1. InWN3 (R3c), on the lattice of YWN3: DD-r2SCANH calculated bandgap energy 2.13 eV
2. trigonal LuAlWO6 (P312): DFT (LDA) calculated bandgap energy 2.92 eV